- ZnAl6SiN8 (space group Pm), neutral N vacancy (site 5 of 6), 32-atom cell: r2SCAN calculated widest gap near the Fermi level 2.222 eV, calculated gap between filled and empty levels 0.945 eV